Task: estimate the hybrid DFT (HSE06) result for SrWO4 (P2_1/c).
Answer: computed band gap 5.38 eV

Task: estimate the r²SCAN+U result for O(i) in Mn2SiO4 (Pnma).
Answer: binding energy of an extra oxygen atom to the host lattice 0.07 eV, volume occupied by a single inserted O atom 2.1 Å³ and change in total magnetic moment of the cell on adding one O atom 2 μB

Q: What does DFT (r2SCAN) give for GdCo4B (P6/mmm)?
A: The largest site-resolved magnetic moment is 7.23 μB, the saturation magnetization is 0.40 T, the absolute value of the spin polarization at EF is 32 % and the ferromagnetic stabilization energy relative to the lowest competing magnetic order is -49 meV per magnetic atom.
When it is measured, the saturation moment per atom is 0.567 μB.

Q: What does an optimally tuned hybrid with spin-orbit coupling give for CdInSbTe (R3m)?
A: The computed band gap is 0.60 eV.

Task: estimate the DFT (r2SCAN) result for interstitial C in V4C3 (Cmmm).
Answer: binding energy of an extra carbon atom to the host lattice 0.84 eV, volume occupied by a single inserted C atom 3.7 Å³ and change in total magnetic moment of the cell on adding one C atom 0.00 μB

Q: What does the study of adsorption in BEEF-vdW (on RPBE's structures) give for a (001) slab of ZrPd5Si (P4/mmm)?
A: The BEEF-vdW error estimate for E_ads(H) is 0.07 eV, the BEEF-vdW error estimate for E_ads(O) is 0.17 eV and the σ_BEEF-vdW(ΔE_ads(H) − ΔE_ads(O)) is 0.14 eV.

Task: estimate the DFT (r2SCAN) result for WCuGe24Si32P6 (P1).
Answer: V/N 20.9 Å³ per atom

Task: estimate the r²SCAN+rVV10 result for Pr2Cu2Sn3 (Cmcm).
Answer: enthalpy of formation -0.61 eV atom⁻¹